Pd$_2$PtSn (#123), -4.5% equibiaxial strain in (001), other strain components zero by rVV10 -> ⟨v$_F$⟩ 2.492 10⁵ m/s, ΔE vs. the undeformed cell 88.35 meV atom⁻¹, average in-plane stress (tensile positive) -20.95 GPa
Ag$_2$In (#160) by BEEF-vdW (remark: doubtful) -> ⟨v$_F$⟩ 10.21 10⁵ m/s
L12-ordered CrPt$_3$, +1.5% equibiaxial strain in (001), other strain components zero by LDA (remark: doubtful) -> ⟨v$_F$⟩ 2.918 10⁵ m/s
Cu3Au-type Pt$_3$Cd by rev-vdW-DF2 (remark: doubtful) -> ⟨v$_F$⟩ 3.839 10⁵ m/s